Relaxed structures from a DFT study of these cases:
- C on O's site with added H near the interface of amorphous SiO2 on amorphous InGaZnO4 (model 2)
- C on O's site near the interface of amorphous SiO2 on amorphous InGaZnO4 (model 2)

They can include metastable forms and reference structures, such as a clean host or a free molecule. Learned potentials proposed many of the starting structures, and made any amorphous part.

A periodic cell (CGa20HIn20O149Si35Zn20, charge +3), relaxed in r2SCAN:
246
Lattice="11 0 0 0 11 0 0 0 26.7144" pbc="T T T"
In 0.008 9.076 0.009
In 8.431 5.871 0.07
O 3.524 9.077 0.128
Zn 9.057 1.218 0.191
O 7.029 1.528 0.183
Zn 10.791 3.58 0.538
O 7.265 4.023 0.547
O 6.689 6.946 0.735
Zn 5.898 0.216 0.883
O 6.773 9.518 0.903
O 9.746 10.591 0.95
Ga 2.568 10.536 1.055
Zn 2.677 7.584 1.198
O 9.756 7.851 1.25
Zn 2.42 2.571 1.675
O 3.96 6.269 1.702
O 4.253 0.082 1.76
O 9.66 2.487 1.85
O 1.479 9.202 1.812
O 1.099 4.117 1.949
O 1.641 0.874 2.119
O 9.128 5.387 2.072
In 8.502 9.264 2.201
Zn 10.746 6.633 2.312
Zn 10.611 0.714 2.384
In 7.929 3.501 2.539
In 5.728 6.711 2.584
O 1.496 6.865 2.995
O 3.462 3.282 3.1
In 2.829 5.248 3.136
O 6.666 2.052 3.346
O 7.487 7.698 3.421
Ga 4.621 10.289 3.412
O 9.016 10.831 3.506
In 0.021 3.541 3.621
O 6.789 5.122 3.624
Ga 1.702 8.626 3.617
O 3.607 8.774 3.736
Ga 8.525 6.056 3.784
O 6.411 10.23 3.793
Zn 4.889 2.401 4.008
Zn 1.989 0.81 4.138
Ga 7.462 0.699 4.333
O 0.272 1.655 4.324
O 9.188 4.119 4.367
O 10.058 6.863 4.41
O 3.901 0.633 4.466
O 4.451 6.255 4.455
O 1.007 10.015 4.642
O 1.537 4.644 5.011
Zn 10.16 0.11 5.115
Zn 6.965 8.715 5.108
Ga 5.803 5.177 5.301
Ga 3.795 7.727 5.478
O 8.665 1.352 5.618
O 4.667 3.657 5.614
O 1.86 7.791 5.619
In 0.335 6.304 5.95
Ga 2.822 3.635 5.953
O 5.096 9.02 6.012
O 6.723 6.815 6.087
O 8.365 9.627 6.136
O 6.179 1.043 6.277
In 9.053 3.261 6.338
O 2.541 1.827 6.39
O 7.109 4.293 6.417
In 4.382 0.054 6.462
Ga 1.197 9.491 6.489
O 0.03 10.97 6.912
O 9.675 5.324 7.011
O 4.061 6.742 7.14
Zn 7.849 0.44 7.236
Ga 7.866 5.888 7.205
Ga 0.934 1.491 7.313
Zn 6.136 2.772 7.277
O 2.768 9.962 7.314
O 10.884 2.975 7.367
Zn 5.676 7.784 7.536
Ga 9.225 8.968 7.571
O 2.778 4.108 7.747
O 0.027 8.486 7.679
O 7.987 2.339 8.117
O 1.147 6.222 8.232
Ga 2.977 5.863 8.261
O 8.486 7.433 8.273
Zn 3.391 2.359 8.413
Zn 0.091 4.554 8.432
O 4.522 0.694 8.638
O 8.498 10.233 8.795
O 6.95 5.618 8.913
O 1.733 1.407 9.024
O 5.252 3.152 9.052
O 5.492 8.82 9.1
In 3.641 9.843 9.205
Ga 0.736 7.826 9.345
Ga 8.526 2.808 9.78
Ga 5.598 4.779 9.829
Ga 8.558 6.299 9.76
O 2.601 8.029 9.792
O 9.324 4.555 9.912
O 3.858 5.612 9.957
Zn 9.922 10.809 10.025
O 9.973 1.725 10.159
In 7.135 9.29 10.216
Ga 0.746 2.196 10.324
O 1.133 4.03 10.267
O 10.522 6.903 10.514
O 0.281 9.461 10.534
In 5.067 1.528 10.589
O 7.967 7.459 11.077
O 3.59 10.828 11.129
O 7.357 2.315 11.16
Ga 2.751 4.365 11.18
Ga 3.638 7.258 11.215
Zn 10.642 5.063 11.302
O 6.186 10.823 11.4
O 6.175 4.939 11.546
O 3.885 3.019 11.577
O 8.764 10.07 11.561
O 0.99 1.311 11.883
O 5.318 7.821 11.868
In 1.688 10.343 11.87
In 9.822 8.319 12.013
O 2.677 5.96 12.228
In 7.843 0.698 12.492
O 2.896 8.662 12.519
In 4.752 9.722 12.642
Zn 6.572 3.495 12.702
In 6.86 6.513 12.67
O 1.345 3.95 12.996
C 0.107 4.614 13.147
Zn 1.849 7.304 13.432
O 0.363 8.584 13.504
O 6.347 1.81 13.605
O 8.771 7.407 13.639
O 7.796 4.743 13.729
In 0.554 1.871 13.805
O 10.216 3.607 13.801
H 0.179 5.416 13.893
O 9.457 0.656 13.969
O 1.407 10.93 14.001
O 4.806 5.563 14.163
In 2.913 4.67 14.301
O 5.569 10.449 14.333
Si 8.911 4.165 14.739
O 6.577 7.346 14.745
Si 0.812 9.617 14.725
Si 5.606 0.975 14.819
O 4.08 1.478 15.034
Si 8.11 7.942 15.021
O 8.118 9.56 14.982
O 1.885 2.857 15.147
O 2.069 6.405 15.208
Si 5.236 6.604 15.325
Si 9.229 10.703 15.297
O 8.336 2.878 15.485
O 4.212 7.825 15.535
O 1.933 8.959 15.639
O 10.587 9.944 15.686
O 9.593 5.155 15.819
Si 3.144 2.332 16.01
Si 2.708 7.643 16.113
O 6.4 1.29 16.205
O 3.928 3.774 16.255
O 8.564 7.382 16.459
O 8.859 0.561 16.588
Si 7.873 1.827 16.632
O 5.425 5.85 16.732
Si 9.13 6.007 17.145
O 2.693 1.63 17.339
Si 4.736 4.575 17.454
O 2.71 7.519 17.689
O 8.013 5.157 17.939
O 8.078 2.486 18.077
O 5.87 3.668 18.099
O 10.314 6.353 18.166
O 0.487 0.709 18.382
Si 7.392 3.834 18.647
O 3.659 4.948 18.562
Si 1.784 1.665 18.674
O 1.306 3.143 19.113
Si 2.574 7.908 19.268
O 9.742 9.694 19.347
O 2.995 9.432 19.549
Si 10.711 10.981 19.617
Si 10.785 6.586 19.721
O 1.062 7.562 19.677
O 2.782 1.06 19.785
Si 3.78 5.409 20.13
O 3.553 6.995 20.147
O 7.466 3.902 20.242
O 9.816 1.095 20.394
O 0.126 5.135 20.373
Si 1.21 3.93 20.545
Si 2.5 10.642 20.515
O 9.672 7.394 20.585
O 0.903 10.499 20.618
O 5.254 5.172 20.666
Si 9.213 8.944 20.731
O 2.644 4.589 20.919
O 7.624 9.007 21.073
Si 6.487 4.47 21.416
O 0.893 2.824 21.685
O 7.692 0.535 21.942
Si 9.312 0.584 21.856
O 9.764 9.976 21.917
O 3.145 10.709 21.964
O 5.875 3.248 22.268
O 7.252 5.555 22.298
O 5.552 9.899 22.326
Si 7.145 10.019 22.28
O 9.987 1.531 22.973
Si 4.337 10.681 23.032
Si 0.42 2.284 23.133
O 9.585 5.056 23.366
O 8.781 7.468 23.381
O 4.889 1.126 23.49
Si 8.225 5.943 23.527
Si 5.322 2.663 23.646
O 7.743 9.767 23.777
O 1.368 1.263 23.997
O 0.456 3.531 24.146
O 3.971 3.423 24.192
O 0.932 6.052 24.259
O 3.787 9.93 24.344
Si 10.76 4.941 24.443
Si 8.829 8.727 24.395
O 6.478 2.886 24.774
O 3.22 7.355 24.81
O 10.268 9.258 24.823
O 7.546 5.684 24.942
Si 3.983 8.688 25.34
Si 2.041 6.398 25.381
O 5.574 8.392 25.426
Si 1.213 1.303 25.62
Si 3.473 3.568 25.715
O 8.157 8.215 25.818
O 2.725 4.983 25.929
O 10.233 4.949 26.005
O 10.803 1.888 26.179
O 2.403 2.38 26.24
O 1.523 10.841 26.243
Si 6.387 2.982 26.387
Si 6.713 8.289 26.535
O 1.293 7.182 26.592
O 4.769 3.232 26.693

A periodic cell (CGa20HIn20O149Si35Zn20, net moment 1 μB), relaxed in r2SCAN:
246
Lattice="11 0 0 0 11 0 0 0 26.7144" pbc="T T T"
O 4.74 3.189 0.005
In 10.981 9.032 0.034
In 8.438 5.825 0.121
Zn 9.018 1.162 0.23
O 6.984 1.489 0.173
O 3.513 9.027 0.151
Zn 10.736 3.508 0.615
O 7.221 4.002 0.588
O 6.723 6.933 0.749
O 6.793 9.507 0.888
Zn 5.897 0.199 0.978
O 9.737 10.538 0.969
Ga 2.538 10.503 1.091
Zn 2.659 7.544 1.239
O 9.715 7.788 1.254
Zn 2.356 2.529 1.74
O 3.97 6.225 1.678
O 4.226 0.038 1.773
O 9.544 2.403 1.778
O 1.424 9.167 1.802
O 1.034 4.062 2.013
O 1.626 0.827 2.147
O 9.112 5.328 2.1
In 8.484 9.231 2.246
Zn 10.722 6.577 2.341
Zn 10.571 0.719 2.432
In 7.914 3.442 2.591
In 5.733 6.649 2.584
O 1.504 6.831 2.931
O 3.525 3.302 2.991
In 2.851 5.233 3.174
O 6.621 1.998 3.349
O 7.486 7.641 3.443
Ga 4.585 10.249 3.439
O 8.959 10.812 3.519
O 6.777 5.075 3.65
Ga 1.645 8.594 3.622
O 3.553 8.741 3.67
O 6.389 10.185 3.727
In 0.084 3.607 3.802
Ga 8.516 5.994 3.831
Zn 4.842 2.385 4.017
Zn 1.945 0.834 4.25
O 0.176 1.632 4.227
Ga 7.382 0.662 4.41
O 9.165 4.079 4.388
O 4.461 6.251 4.407
O 10.09 6.764 4.405
O 3.892 0.611 4.47
O 0.945 10.018 4.609
Zn 10.108 0.088 5.13
O 1.571 4.656 5.057
Zn 6.907 8.68 5.099
Ga 5.756 5.152 5.333
Ga 3.742 7.713 5.429
O 1.822 7.788 5.524
O 8.654 1.344 5.623
O 4.606 3.642 5.587
O 5.047 9.016 5.925
Ga 2.797 3.616 6.095
In 0.281 6.355 6.087
O 6.677 6.76 6.136
O 8.348 9.563 6.061
O 6.204 0.97 6.207
O 2.388 1.799 6.211
In 9.031 3.254 6.38
O 7.059 4.246 6.418
In 4.338 0.071 6.492
Ga 1.128 9.488 6.45
O 0.007 10.966 6.915
O 3.999 6.679 7.015
O 9.578 5.331 7.063
Zn 7.883 0.408 7.264
Ga 0.925 1.488 7.349
Zn 6.164 2.691 7.261
O 10.929 3.025 7.277
Ga 7.767 5.821 7.317
O 2.723 9.893 7.254
O 10.919 8.324 7.441
Zn 5.561 7.77 7.48
Ga 9.112 8.869 7.538
O 2.846 4.106 7.856
O 8.061 2.288 8.107
O 1.113 6.114 8.156
Ga 3.015 5.932 8.351
O 8.322 7.428 8.379
Zn 0.046 4.493 8.513
O 4.458 0.657 8.551
O 8.432 10.159 8.735
Zn 3.397 2.516 8.848
O 1.712 1.466 9.011
O 5.477 3.059 9.024
O 5.466 8.844 8.988
O 7.159 5.346 9.056
Ga 0.716 7.826 9.224
In 3.546 9.767 9.176
O 2.614 7.772 9.549
Ga 8.631 2.709 9.786
O 4.166 5.747 9.822
Ga 8.733 6.18 9.801
Ga 5.662 4.658 9.92
Zn 9.925 10.612 9.949
O 9.53 4.413 9.961
O 0.551 9.562 10.026
O 10.021 1.544 10.057
In 7.111 8.982 10.207
O 10.48 6.954 10.335
In 5.281 1.325 10.446
Ga 0.742 2.05 10.436
O 1.153 3.894 10.61
O 3.748 2.689 10.839
O 3.539 10.749 11.023
O 7.454 2.134 11.136
Ga 3.616 7.135 11.166
O 7.965 7.159 11.18
O 6.176 10.614 11.308
Zn 10.889 5.113 11.416
O 8.792 9.778 11.434
Ga 2.768 3.962 11.613
O 6.082 4.7 11.736
O 5.355 7.827 11.724
In 1.612 10.132 11.784
O 0.944 1.131 11.972
O 3.086 5.689 12.22
In 9.673 8.001 12.257
O 2.835 8.461 12.294
In 7.764 0.403 12.427
In 4.557 9.642 12.571
In 6.623 6.446 12.699
Zn 6.968 3.324 12.755
C 10.459 5.871 13.126
O 0.119 9.179 13.185
O 2.465 3.484 13.371
H 9.412 5.757 13.406
O 6.224 1.696 13.479
O 8.095 7.48 13.847
In 1.111 1.873 13.907
O 10.269 2.879 13.905
O 8.044 4.358 13.96
O 1.994 10.775 13.962
In 3.43 5.099 14.215
O 8.431 10.938 14.24
O 5.33 10.396 14.259
O 5.268 6.168 14.382
Si 0.839 9.803 14.519
Si 5.5 0.919 14.727
Zn 0.438 5.699 14.742
Si 9.187 3.597 14.83
O 4.055 1.605 15.068
O 10.831 10.796 15.323
O 2.112 6.147 15.535
Si 8.054 7.746 15.452
O 3.883 8.093 15.481
O 1.275 8.625 15.532
Si 9.246 10.483 15.514
O 1.648 2.615 15.73
Si 5.214 7.195 15.668
O 6.507 8.122 15.787
O 9.124 8.885 15.789
O 8.43 2.638 15.882
O 10.04 4.662 15.912
O 6.323 1.073 16.124
Si 3.174 2.452 16.109
O 3.977 3.962 16.145
Si 2.433 7.674 16.077
O 8.377 6.509 16.44
Si 7.743 1.483 16.763
O 8.732 0.216 16.854
O 5.012 6.248 16.959
Si 9.37 5.485 17.189
Si 4.706 4.736 17.419
O 3.186 1.896 17.619
O 2.519 7.747 17.664
O 6.059 4.02 17.841
O 10.461 6.27 18.102
O 8.593 4.5 18.172
O 7.593 2.027 18.28
O 0.754 0.757 18.398
Si 2.03 1.759 18.739
Si 7.375 3.569 18.67
O 3.697 4.752 18.659
O 1.39 3.174 19.2
Si 2.555 7.961 19.257
O 9.911 9.749 19.277
Si 10.858 0.059 19.572
O 2.999 9.46 19.632
Si 10.81 6.558 19.686
O 1.098 7.521 19.784
O 2.905 1.113 19.942
O 3.63 7.01 19.968
Si 3.781 5.423 20.139
O 9.89 1.136 20.326
O 7.262 3.735 20.257
O 0.078 5.122 20.41
O 9.651 7.418 20.442
Si 1.22 3.974 20.601
Si 9.276 8.992 20.61
Si 2.555 10.684 20.599
O 0.955 10.595 20.686
O 5.212 5.236 20.798
O 7.678 9.072 20.95
O 2.599 4.739 20.991
Si 6.413 4.405 21.455
O 0.949 2.86 21.745
Si 9.372 0.601 21.78
O 9.8 9.988 21.837
O 7.75 0.558 21.883
O 3.181 10.674 22.056
Si 7.214 10.035 22.207
O 5.761 3.208 22.309
O 7.288 5.42 22.321
O 5.618 9.915 22.301
O 10.025 1.523 22.927
Si 4.404 10.634 23.081
Si 0.453 2.266 23.161
O 8.76 7.41 23.347
O 9.608 5.005 23.405
Si 8.238 5.878 23.546
O 4.938 1.067 23.593
Si 5.284 2.63 23.712
O 7.816 9.746 23.694
O 1.372 1.223 24.019
O 3.911 3.351 24.237
O 0.468 3.486 24.202
O 0.933 6.007 24.284
Si 8.848 8.677 24.36
O 3.848 9.852 24.364
Si 10.77 4.894 24.497
O 6.453 2.917 24.806
O 3.224 7.299 24.831
O 10.299 9.161 24.802
O 7.575 5.656 24.971
Si 2.035 6.359 25.414
Si 3.992 8.623 25.384
O 5.578 8.313 25.45
Si 1.192 1.257 25.648
Si 3.434 3.517 25.768
O 8.153 8.216 25.779
O 2.704 4.942 25.965
O 10.239 4.899 26.049
O 10.775 1.83 26.18
O 1.522 10.794 26.248
O 2.364 2.339 26.276
Si 6.359 2.958 26.427
Si 6.737 8.268 26.543
O 1.282 7.153 26.602

A periodic cell (CGa20HIn20O149Si35Zn20, charge +4, net moment 1 μB), relaxed in r2SCAN:
246
Lattice="11 0 0 0 11 0 0 0 26.7144" pbc="T T T"
In 8.321 5.787 0.029
Zn 8.961 1.167 0.062
O 6.953 1.454 0.158
Zn 10.775 3.557 0.554
O 7.232 3.93 0.567
O 6.564 6.884 0.688
Zn 5.796 0.139 0.822
O 9.609 10.543 0.845
O 6.668 9.45 0.879
Zn 2.724 7.636 1.069
Ga 2.506 10.499 1.075
O 9.711 7.873 1.219
Zn 2.471 2.466 1.688
O 3.857 6.301 1.727
O 4.189 0.024 1.796
O 1.536 9.094 1.849
O 9.725 2.411 1.914
O 1.134 4.012 1.953
O 9.098 5.367 1.99
Zn 10.542 0.559 2.244
O 1.541 0.821 2.212
Zn 10.725 6.66 2.225
In 8.412 9.253 2.183
In 7.98 3.459 2.559
In 5.647 6.711 2.598
O 3.579 3.232 3.024
In 2.801 5.157 3.087
O 1.351 6.758 3.26
O 6.729 2.039 3.421
O 7.381 7.709 3.353
Ga 4.667 10.243 3.449
O 9.108 10.778 3.499
In 0.085 3.256 3.586
O 6.809 5.096 3.587
Ga 8.45 6.1 3.64
Ga 1.78 8.573 3.648
O 3.673 8.705 3.779
O 6.477 10.208 3.79
Zn 4.926 2.359 4.044
Zn 2.022 0.69 4.203
O 9.314 4.05 4.3
O 9.874 7.021 4.26
Ga 7.51 0.67 4.389
O 3.947 0.575 4.523
O 4.502 6.2 4.502
O 1.08 9.913 4.716
O 0.48 1.67 4.791
O 1.659 4.521 4.917
Zn 10.249 10.968 5.149
Zn 7.058 8.673 5.162
Ga 5.932 5.161 5.312
In 0.399 6.236 5.352
O 8.775 1.248 5.642
Ga 3.863 7.66 5.565
O 4.794 3.65 5.673
O 1.91 7.699 5.747
Ga 2.947 3.688 6.008
O 6.877 6.769 6.054
O 5.206 8.925 6.053
O 8.528 9.481 6.22
O 6.305 0.951 6.269
In 9.184 3.186 6.277
O 7.314 4.272 6.393
O 2.741 1.888 6.52
In 4.512 10.952 6.514
Ga 1.279 9.395 6.636
O 9.961 5.342 6.738
O 0.141 10.903 6.965
Ga 8.145 5.893 7.096
Ga 1.013 1.481 7.205
Zn 6.266 2.731 7.214
O 4.079 6.723 7.245
Zn 7.99 0.349 7.281
O 2.895 9.888 7.368
O 10.885 2.901 7.482
Zn 5.795 7.594 7.628
O 2.576 4.279 7.729
Ga 9.36 8.815 7.698
O 0.182 8.476 7.943
Zn 0.409 4.632 8.003
O 8.056 2.293 8.135
Zn 3.444 2.324 8.397
Ga 2.936 5.991 8.43
O 8.723 7.201 8.378
O 4.645 0.604 8.683
O 6.771 5.729 8.668
O 8.6 10.139 8.847
O 5.224 3.124 8.911
O 1.806 1.421 8.983
O 1.145 6.126 8.957
O 5.647 8.783 9.104
In 3.774 9.767 9.278
Ga 5.621 4.733 9.692
Ga 0.857 7.91 9.668
Ga 8.628 2.812 9.784
Ga 8.159 6.094 9.876
O 2.784 7.975 9.879
O 9.303 4.611 9.962
O 3.961 5.552 10.002
Zn 9.995 10.821 10.049
O 10.045 1.738 10.243
Ga 0.839 2.126 10.324
In 7.224 9.271 10.29
In 5.266 1.427 10.532
O 0.393 9.581 10.605
O 1.432 3.843 10.664
Zn 0.028 5.176 10.86
O 7.369 2.247 11.098
O 8.092 7.45 11.129
Ga 3.131 4.265 11.191
O 6.62 5.04 11.235
O 3.639 10.77 11.211
O 0.171 7.062 11.282
Ga 3.657 7.225 11.41
O 6.241 10.74 11.479
O 4.466 3.101 11.627
O 8.833 10.124 11.625
O 1.084 1.334 11.941
O 5.369 7.801 11.943
In 1.746 10.347 12.043
In 9.837 8.404 12.18
O 2.871 5.737 12.318
Zn 6.415 3.497 12.51
In 7.847 0.71 12.56
O 2.858 8.537 12.631
In 4.759 9.679 12.736
In 6.858 6.495 12.767
H 9.725 5.515 12.915
C 10.584 4.866 13.105
Zn 1.411 7.241 13.305
O 6.372 1.837 13.615
O 10.086 3.667 13.747
O 0.621 5.398 13.653
O 8.832 7.354 13.717
O 0.376 8.89 13.651
In 0.399 1.898 13.775
O 7.621 4.694 13.755
O 9.502 0.736 14.043
O 1.501 0.145 14.155
O 4.91 5.776 14.157
In 2.908 5.04 14.338
O 5.575 10.49 14.382
O 2.019 3.114 14.57
Si 5.574 1.033 14.818
Si 8.758 4.143 14.758
O 6.669 7.446 14.844
O 8.283 9.575 14.933
Si 0.911 9.838 14.9
O 4.048 1.546 14.987
Si 8.211 7.968 15.087
O 2.123 6.71 15.242
Si 5.287 6.772 15.38
Si 9.281 10.77 15.381
O 8.302 2.814 15.483
O 4.323 8.039 15.575
Si 3.023 2.508 15.731
O 9.434 5.139 15.826
O 2.056 9.243 15.816
O 10.68 10.169 15.86
O 6.29 1.358 16.239
O 3.817 3.905 16.165
Si 2.811 7.876 16.151
O 8.66 7.445 16.535
O 8.712 0.535 16.649
Si 7.775 1.833 16.665
O 5.338 5.943 16.756
O 2.177 1.921 16.928
Si 9.094 6 17.183
Si 4.644 4.639 17.416
O 2.832 7.609 17.714
O 5.789 3.714 18.022
O 7.921 5.225 17.976
O 8.009 2.54 18.074
O 10.315 6.235 18.184
O 0.301 0.79 18.271
Si 1.609 1.747 18.442
O 3.573 4.959 18.545
Si 7.294 3.875 18.631
O 1.193 3.165 19.092
O 2.764 1.044 19.332
Si 2.576 7.926 19.286
O 9.735 9.717 19.309
Si 10.641 0.051 19.56
O 1.04 7.576 19.603
O 3.004 9.436 19.613
Si 10.786 6.573 19.719
Si 3.713 5.385 20.124
O 7.366 3.863 20.225
O 3.48 6.968 20.201
Si 2.503 10.786 20.34
O 9.724 1.119 20.372
O 0.126 5.156 20.443
Si 1.163 3.905 20.546
O 9.665 7.406 20.548
O 0.907 10.676 20.518
O 5.188 5.141 20.648
Si 9.204 8.955 20.68
O 2.619 4.514 20.912
O 7.609 9.008 21.005
Si 6.4 4.421 21.406
O 0.864 2.774 21.673
O 3.19 0.049 21.767
Si 9.266 0.576 21.834
O 7.648 0.518 21.938
O 9.752 9.978 21.875
O 5.485 9.914 22.184
Si 7.083 9.998 22.204
O 5.788 3.2 22.266
O 7.18 5.495 22.285
Si 4.284 10.712 22.896
O 9.943 1.506 22.966
Si 0.384 2.239 23.119
O 9.508 4.972 23.377
O 8.723 7.392 23.358
Si 8.155 5.875 23.507
O 4.896 1.052 23.568
Si 5.271 2.613 23.656
O 7.638 9.688 23.708
O 1.306 1.205 24.01
O 0.433 3.488 24.137
O 3.649 9.817 24.09
O 3.9 3.346 24.197
O 0.845 6.015 24.275
Si 8.727 8.67 24.344
Si 10.695 4.877 24.441
O 6.424 2.877 24.782
O 3.147 7.299 24.806
O 10.164 9.231 24.757
O 7.45 5.631 24.915
Si 3.902 8.684 25.202
Si 1.973 6.34 25.379
O 5.492 8.4 25.36
Si 1.125 1.268 25.624
Si 3.405 3.507 25.715
O 8.066 8.17 25.782
O 2.656 4.925 25.929
O 10.167 4.882 26.004
O 10.712 1.869 26.164
O 2.338 2.311 26.262
O 1.387 10.815 26.311
Si 6.322 2.927 26.393
Si 6.614 8.233 26.489
O 1.244 7.136 26.611
In 10.909 9.029 26.635
O 4.703 3.178 26.699
O 3.449 9.15 26.696

A periodic cell (CGa20HIn20O149Si35Zn20, charge +2, net moment 1 μB), relaxed in r2SCAN:
246
Lattice="11 0 0 0 11 0 0 0 26.7144" pbc="T T T"
In 0 9.082 0.025
In 8.429 5.884 0.088
O 3.511 9.081 0.122
Zn 9.054 1.224 0.21
O 7.02 1.535 0.175
O 7.254 4.033 0.547
Zn 10.771 3.582 0.552
O 6.678 6.958 0.733
Zn 5.901 0.236 0.914
O 6.771 9.533 0.901
O 9.745 10.594 0.962
Ga 2.558 10.543 1.061
Zn 2.665 7.587 1.203
O 9.736 7.849 1.249
Zn 2.397 2.572 1.686
O 3.955 6.27 1.691
O 4.247 0.08 1.759
O 9.628 2.481 1.825
O 1.466 9.206 1.808
O 1.079 4.112 1.956
O 1.639 0.874 2.121
O 9.118 5.383 2.075
In 8.489 9.271 2.216
Zn 10.726 6.641 2.335
Zn 10.596 0.729 2.411
In 7.915 3.493 2.545
In 5.719 6.711 2.587
O 1.494 6.871 2.969
O 3.473 3.297 3.07
In 2.825 5.255 3.137
O 6.649 2.038 3.337
O 7.482 7.691 3.421
Ga 4.611 10.284 3.412
O 8.988 10.838 3.514
O 6.774 5.116 3.621
Ga 1.693 8.626 3.62
In 0.024 3.567 3.656
O 3.599 8.769 3.719
Ga 8.512 6.045 3.794
O 6.401 10.221 3.781
Zn 4.873 2.4 4.003
Zn 1.974 0.819 4.163
O 0.238 1.648 4.284
Ga 7.425 0.7 4.371
O 9.165 4.114 4.363
O 4.441 6.255 4.446
O 10.06 6.844 4.404
O 3.894 0.631 4.463
O 0.99 10.021 4.634
O 1.529 4.654 5.004
Zn 10.135 0.096 5.122
Zn 6.956 8.71 5.109
Ga 5.786 5.17 5.302
Ga 3.785 7.725 5.476
O 8.665 1.355 5.626
O 4.647 3.651 5.6
O 1.856 7.796 5.591
Ga 2.804 3.635 5.955
In 0.32 6.326 5.985
O 5.091 9.013 6.001
O 6.71 6.807 6.079
O 8.369 9.622 6.116
O 6.191 1.03 6.238
O 2.498 1.824 6.341
In 9.035 3.265 6.345
O 7.084 4.286 6.418
In 4.384 0.046 6.461
Ga 1.187 9.495 6.482
O 0.021 10.97 6.914
O 9.646 5.324 7.007
O 4.051 6.731 7.127
Ga 7.843 5.883 7.213
Zn 7.854 0.445 7.251
Ga 0.919 1.496 7.314
Zn 6.125 2.756 7.283
O 10.884 2.991 7.337
O 2.762 9.95 7.3
Zn 5.663 7.776 7.537
O 0.014 8.457 7.639
Ga 9.213 8.963 7.564
O 2.786 4.101 7.745
O 7.972 2.34 8.12
O 1.135 6.209 8.207
Ga 2.97 5.86 8.265
O 8.469 7.434 8.272
Zn 3.396 2.357 8.415
Zn 0.056 4.551 8.444
O 4.519 0.689 8.605
O 8.494 10.233 8.783
O 6.942 5.616 8.918
O 1.738 1.415 9.011
O 5.249 3.143 9.06
O 5.49 8.817 9.093
In 3.634 9.833 9.199
Ga 0.731 7.823 9.334
Ga 8.526 2.803 9.784
Ga 5.597 4.769 9.839
Ga 8.553 6.302 9.764
O 2.602 7.996 9.77
O 9.325 4.551 9.893
O 3.854 5.599 9.956
Zn 9.927 10.801 10.014
O 9.986 1.718 10.101
In 7.133 9.288 10.22
Ga 0.748 2.195 10.316
O 1.123 4.032 10.256
O 10.515 6.895 10.501
O 0.29 9.448 10.502
In 5.052 1.52 10.602
O 7.966 7.451 11.09
O 3.594 10.827 11.118
O 7.393 2.32 11.186
Ga 2.745 4.36 11.165
Ga 3.638 7.257 11.215
Zn 10.63 5.061 11.3
O 6.197 10.822 11.409
O 3.875 3.026 11.613
O 6.183 4.926 11.552
O 8.785 10.071 11.559
O 0.97 1.3 11.871
O 5.318 7.811 11.874
In 1.688 10.338 11.853
In 9.826 8.314 12.013
O 2.681 5.948 12.238
In 7.861 0.692 12.503
O 2.895 8.655 12.51
In 4.761 9.722 12.642
Zn 6.581 3.481 12.707
In 6.852 6.508 12.683
O 1.317 3.939 12.984
C 0.088 4.611 13.144
Zn 1.836 7.302 13.424
O 0.364 8.592 13.519
O 6.37 1.803 13.636
O 8.789 7.394 13.653
In 0.566 1.875 13.797
O 10.203 3.606 13.811
O 7.783 4.742 13.762
H 0.172 5.416 13.886
O 9.494 0.664 13.993
O 1.439 10.937 13.997
In 2.946 4.671 14.232
O 4.841 5.587 14.164
O 5.598 10.427 14.345
Si 0.843 9.628 14.723
Si 5.633 0.95 14.836
Si 8.909 4.16 14.754
O 6.598 7.369 14.771
Si 8.137 7.941 15.032
O 8.168 9.558 15.004
O 4.104 1.44 15.059
O 1.934 2.871 15.114
O 2.096 6.394 15.197
Si 5.266 6.609 15.342
Si 9.272 10.708 15.315
O 8.342 2.878 15.517
O 4.237 7.816 15.59
O 1.967 8.957 15.627
O 10.638 9.965 15.711
O 9.603 5.145 15.837
Si 3.173 2.337 15.994
Si 2.716 7.629 16.108
O 6.421 1.265 16.231
O 3.982 3.759 16.248
O 8.584 7.378 16.475
O 8.888 0.558 16.611
Si 7.89 1.814 16.652
O 5.475 5.834 16.738
Si 9.148 6.002 17.155
O 2.683 1.656 17.324
Si 4.769 4.562 17.447
O 2.67 7.508 17.688
O 8.043 5.151 17.97
O 8.094 2.472 18.102
O 5.892 3.662 18.124
O 10.335 6.353 18.176
O 0.488 0.717 18.375
O 3.681 4.942 18.547
Si 1.784 1.676 18.659
Si 7.414 3.825 18.665
O 1.302 3.149 19.114
Si 2.572 7.906 19.262
O 9.747 9.698 19.344
O 2.996 9.432 19.541
Si 10.715 10.988 19.609
Si 10.792 6.588 19.732
O 1.07 7.564 19.713
O 2.786 1.063 19.766
Si 3.795 5.409 20.11
O 3.569 6.996 20.127
O 7.481 3.897 20.262
O 9.821 1.1 20.388
O 0.129 5.137 20.389
Si 1.218 3.934 20.545
Si 2.505 10.648 20.5
O 9.672 7.398 20.587
O 0.908 10.506 20.609
O 5.264 5.176 20.66
Si 9.218 8.95 20.729
O 2.655 4.596 20.904
O 7.628 9.016 21.07
Si 6.489 4.471 21.422
O 0.909 2.827 21.686
O 7.697 0.543 21.934
Si 9.318 0.591 21.85
O 9.769 9.983 21.913
O 3.154 10.72 21.948
O 5.863 3.251 22.267
O 7.243 5.557 22.312
O 5.557 9.908 22.323
Si 7.15 10.028 22.277
O 9.991 1.541 22.964
Si 4.337 10.685 23.027
Si 0.425 2.29 23.133
O 9.581 5.064 23.369
O 8.773 7.476 23.381
O 4.887 1.129 23.491
Si 8.221 5.95 23.537
Si 5.314 2.669 23.649
O 7.75 9.78 23.772
O 1.368 1.268 23.996
O 0.455 3.54 24.139
O 3.961 3.426 24.19
O 0.928 6.058 24.255
O 3.778 9.928 24.329
Si 10.757 4.947 24.447
Si 8.827 8.734 24.399
O 6.473 2.899 24.771
O 3.219 7.358 24.803
O 10.268 9.256 24.828
O 7.549 5.694 24.953
Si 3.975 8.694 25.34
Si 2.036 6.406 25.379
O 5.568 8.407 25.424
Si 1.207 1.308 25.622
Si 3.464 3.573 25.716
O 8.147 8.229 25.815
O 2.719 4.99 25.922
O 10.229 4.953 26.005
O 10.796 1.894 26.169
O 2.395 2.387 26.236
O 1.52 10.847 26.24
Si 6.381 2.991 26.387
Si 6.705 8.303 26.538
O 1.288 7.191 26.584
O 4.763 3.239 26.686
